Compound; Space group; Case; Theory; Remark; Result
NbMo2; P-3m1, no. 164; (10-10) surface, 7.9 Å film; AM05; doubtful: the cells may differ in a second way, such as a distortion that only some of them made, so their differences needn't come from the stated change; mean density of states in a window of roughly ±0.2 eV centred on EF 0.992 states/eV per atom
SrZrAl2Ge2; Imm2, no. 44; -; BLYP; -; mean density of states in a window of roughly ±0.2 eV centred on EF 0.272 states/eV per atom
hcp Al; P63/mmc; -; PW91; -; "mean density of states in a window of roughly ±0.2 eV centred on EF 0.410 states/eV per atom; mean magnitude of the group velocity on the Fermi surface 15.10 10⁵ m/s"
fcc copper; -; (1 1 0) surface, 6.3 Å film; LDA; doubtful; mean density of states in a window of roughly ±0.2 eV centred on EF 0.296 states/eV per atom
ordered TaW1.5Mo0.5; Cmm2, no. 35; -; PBEsol; -; mean density of states in a window of roughly ±0.2 eV centred on EF 0.499 states/eV per atom
TiAu4; I4/m; (110) surface, 13.7 Å film; LDA; -; mean density of states in a window of roughly ±0.2 eV centred on EF 0.555 states/eV per atom
InGaBi2; P-4m2; (001) surface, 4.8 Å film; WC; doubtful; mean density of states in a window of roughly ±0.2 eV centred on EF 0.318 states/eV per atom
sudburyite (PdSb); P63/mmc; (11-20) surface, 6.1 Å film; LDA; -; mean density of states in a window of roughly ±0.2 eV centred on EF 0.647 states/eV per atom
Ni3Al4; C2/m, no. 12; -; AM05; -; mean density of states in a window of roughly ±0.2 eV centred on EF 0.498 states/eV per atom
TiTaSi2; Immm, no. 71; (0 1 0) surface, 9.1 Å film; PBE; -; mean density of states in a window of roughly ±0.2 eV centred on EF 0.638 states/eV per atom
molybdenum phosphide (MoP); P-6m2, no. 187; (11-20) surface, 8.1 Å film; PBE; -; mean density of states in a window of roughly ±0.2 eV centred on EF 0.953 states/eV per atom
ordered Hf0.5Ti0.5Ge; Amm2, no. 38; (0 1 0) surface, 7.6 Å film; PBEsol; -; mean density of states in a window of roughly ±0.2 eV centred on EF 0.767 states/eV per atom
indium bismuthide (InBi); -; film, in (100) orientation,, about 12 Å thick, with Sb for the outermost Bi; WC; -; mean density of states in a window of roughly ±0.2 eV centred on EF 0.441 states/eV per atom
WMoGe2Si2; P4mm; (110) surface, 9.3 Å film; r2SCAN; -; mean density of states in a window of roughly ±0.2 eV centred on EF 0.558 states/eV per atom
Mo2ReS5Se; Cm, no. 8; -; PBE+D3(BJ); -; mean density of states in a window of roughly ±0.2 eV centred on EF 0.447 states/eV per atom
Sn4C3Ge; P3m1; -; PBE; -; mean density of states in a window of roughly ±0.2 eV centred on EF 0.241 states/eV per atom